Si: the Si(001) surface with 1 C, 2 Cl and 1 Si added, structure c1d6f5 / r2SCAN meta-GGA / energy change from the start -0.42 eV
Al2O3: α-Al2O3 with 1 Hf, 2 O and 1 H added, and 1 Al removed, in charge state +2, structure 8c8552 / PBEsol / energy change from the start 0.10 eV
GaN: GaN with 2 N added, in charge state +1, structure adc547 / PBEsol / energy change from the start 0.95 eV
In2O3: In2O3 with 1 N, 2 O and 1 H added, structure 29b7a3 / r2SCAN meta-GGA / energy change from the start -0.98 eV
SiO2: α-quartz with 2 O removed, structure 6dbd7c / PBEsol / energy change from the start 0.28 eV
GaSb: GaSb with 2 Si added, and 1 Ga and 2 Sb removed, in charge state −2, structure 02570c / PBEsol / energy change from the start -0.02 eV
InP: the InP(110) surface with 2 O and 2 H added, and 3 In removed, structure 20e8e0 / PBEsol / energy change from the start -2.84 eV
BN: monolayer hexagonal BN with 1 Al and 4 C added, and 1 B removed, structure e04f4b / PBEsol / energy change from the start -8.54 eV
HfO2: the (−111) surface of monoclinic HfO2 with 2 F, 2 N, 1 O and 1 H added, structure cf2b8e / PBEsol / energy change from the start -0.75 eV
Ru: the Ru(0001) surface with 2 O and 1 H added, structure d7c77b / PBEsol / energy change from the start -0.98 eV
Cu: the Cu(100) surface with 2 Cu and 1 Si added, structure d6f9d0 / r2SCAN meta-GGA / energy change from the start -0.61 eV
MoTe2: monolayer MoTe2 with 1 N, 1 O and 1 H added, and 1 Mo removed, structure 766a24 / r2SCAN meta-GGA / energy change from the start -3.11 eV
TiN: the TiN(001) surface with 1 Hf, 1 N and 2 H added, structure 029c9a / PBEsol / energy change from the start -4.32 eV
AlN: AlN with 1 C and 2 O added, and 2 N removed, structure 45cb59 / PBEsol / energy change from the start -0.28 eV
InSe: monolayer InSe with 3 S added and 1 Se removed, structure 3219b1 / PBEsol / energy change from the start 0.04 eV
MoS2: monolayer MoS2 with 1 Mo, 1 N and 2 O added, and 2 S removed, structure 503f42 / r2SCAN meta-GGA / energy change from the start -0.97 eV
SiC: 4H-SiC with 2 C and 3 O added, in charge state −1, structure c03971 / PBEsol / energy change from the start 0.50 eV
ZrO2: monoclinic ZrO2 with 1 Nb added, and 1 O and 1 Zr removed, in charge state +1, structure c73f0b / PBEsol / energy change from the start -0.25 eV